At the SevenNet-0+D3(BJ) (machine-learned potential) level, a neutral vacancy on the O sublattice (V<sub>O</sub>) (2-fold site) in BaPbSn<sub>2</sub>O<sub>6</sub> (Amm2) (30-atom cell, from the pure elements) shows a formation enthalpy of 4.07 eV.

According to PBEsol, a neutral Cu interstitial in BiAsO4 (I41/a) (24-atom cell, from the pure elements) has a formation enthalpy of 3.46 eV.

According to LDA, a neutral Te vacancy (site 1 of 4) in GeBi4Te7 (P-3m1) (36-atom cell, from the pure elements) (remark: doubtful: it includes the strain energy of another functional's geometry) has a formation enthalpy of 1.71 eV.

According to MACE-MPA-0 (machine-learned potential), a neutral Sn-on-Au antisite (Sn<sub>Au</sub>) in AuCu<sub>3</sub>Sn<sub>4</sub> (C2) (32-atom cell, from the pure elements) has a formation enthalpy of 1.03 eV.